The (100) surface of Hf2MoZn2 in Cmmm (3.6 Å film) was studied in BEEF-vdW, where its DOS near E_F (about ±0.2 eV) equals 1.198 states/eV per atom.
Zr2VTe6 (zirconium vanadium telluride) in C2/m, No. 12 was studied in r2SCAN+rVV10, where its DOS near E_F (about ±0.2 eV) equals 0.411 states/eV per atom, its spin polarization near the Fermi level equals 51.30 % and its maximum local spin moment equals 1.933 μ_B.
The (10-10) surface of Li2BaMg2Si2 (lithium barium magnesium silicide) in R-3m, No. 166 (film thickness 6.5 Å) was studied in BLYP, where its DOS near E_F (about ±0.2 eV) equals 0.326 states/eV per atom.
Within r2SCAN meta-GGA, the (010) surface of Mg5Rh6Si in Cmmm (19.3 Å film) (remark: doubtful) is found to have a DOS near E_F (about ±0.2 eV) of 0.438 states/eV per atom.
Within HSE06 hybrid DFT, the (001) surface of Ru2Ir3Co2 intermetallic in C2/m, No. 12 (film thickness 15.6 Å) is found to have a DOS near E_F (about ±0.2 eV) of 0.540 states/eV per atom, a spin polarization near the Fermi level of -5.70 % and a maximum local spin moment of 2.366 μ_B.
The (110) surface of ScHfP2 (scandium hafnium phosphide) in I41/amd, No. 141 (film thickness 7.4 Å) was studied in r2SCAN+SOC, where its DOS near E_F (about ±0.2 eV) equals 0.476 states/eV per atom.
Within HSE06 hybrid DFT, the (010) surface of TiNb2Mo3 intermetallic in Amm2, No. 38 (film thickness 6.8 Å) is found to have a DOS near E_F (about ±0.2 eV) of 0.990 states/eV per atom.
Within r2SCAN meta-GGA, the (11-20) surface of HfTi2MoN4 (hafnium titanium molybdenum nitride) in P-3m1, No. 164 (film thickness 5.9 Å) (remark: doubtful: the cells may differ in a second way, such as a distortion that only some of them made, so their differences needn't come from the stated change) is found to have a DOS near E_F (about ±0.2 eV) of 0.380 states/eV per atom.
Within r2SCAN meta-GGA, the (100) surface of RhAl8 in I4/mmm (4.2 Å film) (remark: doubtful) is found to have a DOS near E_F (about ±0.2 eV) of 0.495 states/eV per atom.
Within HSE06 hybrid DFT, a thin (010)-oriented layer of In5P2Sb3 (thickness ≈ 9 Å, indices referred to the ordered cell, Al substituted for the outermost In) is found to have a DOS near E_F (about ±0.2 eV) of 0.329 states/eV per atom.
The (110) surface of TiNbMoAl in P4mm (4.6 Å film) was studied in HSE06 hybrid DFT, where its DOS near E_F (about ±0.2 eV) equals 0.741 states/eV per atom.
The (110) surface of Ru3PtGeSi3 in P4mm, No. 99 (film thickness 6.3 Å) was studied in r2SCAN+SOC, where its DOS near E_F (about ±0.2 eV) equals 0.397 states/eV per atom.
The (010) surface of MnFe2Co3 in Cmmm (8.0 Å film) was studied in DFT (PBEsol), where its DOS near E_F (about ±0.2 eV) equals 1.127 states/eV per atom, its spin polarization near the Fermi level equals -26.98 % and its maximum local spin moment equals 3.161 μ_B.
The (100) surface of Ti5Si (titanium silicide) in Cmmm, No. 65 (film thickness 3.9 Å) was studied in BEEF-vdW, where its DOS near E_F (about ±0.2 eV) equals 1.534 states/eV per atom.
Within r2SCAN+SOC, the (111) surface of Rh6Al2B (rhodium aluminum boride) in Fm-3m, No. 225 (film thickness 13.5 Å) is found to have a DOS near E_F (about ±0.2 eV) of 0.701 states/eV per atom.
A thin (100)-oriented layer of MoRu2Ni intermetallic (approximately 8 Å in thickness, {11-20}-oriented with respect to the parent hexagonal axes) was studied in optB88-vdW, where its DOS near E_F (about ±0.2 eV) equals 1.223 states/eV per atom.
A freestanding sheet of NbMo3S4Se4 in Cm, No. 8 (1-layer slab) was studied in BEEF-vdW, where its DOS near E_F (about ±0.2 eV) equals 0.340 states/eV per atom.
The (010) surface of AgSnCrSe3 (silver tin chromium selenide) in Cmcm, No. 63 (film thickness 7.2 Å) was studied in DFT (PBEsol), where its DOS near E_F (about ±0.2 eV) equals 0.263 states/eV per atom, its spin polarization near the Fermi level equals 94.77 % and its maximum local spin moment equals 2.897 μ_B.
The (100) surface of Sn2Si3C2Ge3 in I-4m2, No. 119 (film thickness 3.7 Å) was studied in DFT (PBEsol) (remark: doubtful), where its DOS near E_F (about ±0.2 eV) equals 0.348 states/eV per atom.
The (110) surface of LaPdIn4 intermetallic in Cmcm, No. 63 (film thickness 4.4 Å) was studied in HSE06 hybrid DFT, where its DOS near E_F (about ±0.2 eV) equals 0.549 states/eV per atom.
MnNiCu2 in I-4m2 was studied in DFT (PBEsol), where its DOS near E_F (about ±0.2 eV) equals 0.431 states/eV per atom, its mean magnitude of the group velocity on the Fermi surface equals 5.055 10⁵ m/s, its spin polarization near the Fermi level equals -3.40 %, its Hill shear modulus equals 77.01 GPa, its Hill-averaged Young's modulus equals 201.0 GPa and its elastic tensor component C11 equals 226.5 GPa.
Within DFT (PBEsol), the (0001) surface of Sr3RhN3 (strontium rhodium nitride) in P63/m, No. 176 (film thickness 7.9 Å) is found to have a DOS near E_F (about ±0.2 eV) of 0.785 states/eV per atom.
Within DFT-LDA, the (11-20) surface of BaPd2Au intermetallic in R-3m, No. 166 (film thickness 11.6 Å) is found to have a DOS near E_F (about ±0.2 eV) of 0.367 states/eV per atom.
Within SOGGA, the (110) surface of TiNbVIr intermetallic in F-43m, No. 216 (film thickness 13.1 Å) is found to have a DOS near E_F (about ±0.2 eV) of 0.880 states/eV per atom.
Within DFT (PBEsol), MnFePtNi3 in P4mm is found to have a DOS near E_F (about ±0.2 eV) of 1.287 states/eV per atom, a spin polarization near the Fermi level of -25.61 %, a Hill shear modulus of 76.37 GPa, a Hill-averaged Young's modulus of 201.9 GPa, an elastic tensor component C11 of 311.4 GPa and an elastic tensor component C12 of 65.36 GPa.
SnSb3 in R-3m was studied in DFT (PBEsol), where its DOS near E_F (about ±0.2 eV) equals 0.344 states/eV per atom.
Within r2SCAN meta-GGA, the (100) surface of V2PtSi2 (vanadium platinum silicide) in P4/mbm, No. 127 (film thickness 6.2 Å) is found to have a DOS near E_F (about ±0.2 eV) of 0.660 states/eV per atom.
Dy2Pd2Cd intermetallic in P4/mbm, No. 127 was studied in r2SCAN meta-GGA (remark: doubtful: the cell isn't fully relaxed), where its DOS near E_F (about ±0.2 eV) equals 1.471 states/eV per atom, its spin polarization near the Fermi level equals -62.44 % and its maximum local spin moment equals 4.675 μ_B.
Within rev-vdW-DF2, Zr2Zn2GaAl intermetallic in P-6m2, No. 187 is found to have a DOS near E_F (about ±0.2 eV) of 0.381 states/eV per atom.
Within r2SCAN+rVV10, the (100) surface of W4Cr5 intermetallic in I4/mmm, No. 139 (film thickness 8.9 Å) is found to have a DOS near E_F (about ±0.2 eV) of 0.839 states/eV per atom.
Within HSE06 hybrid DFT, the (100) surface of PtPd2Ag6 intermetallic in C2/m, No. 12 (film thickness 4.2 Å) (remark: doubtful) is found to have a DOS near E_F (about ±0.2 eV) of 0.309 states/eV per atom.
Within rVV10, a freestanding sheet of Hf3PtS4Te4 in P2/m, No. 10 (1-layer slab) is found to have a DOS near E_F (about ±0.2 eV) of 0.306 states/eV per atom.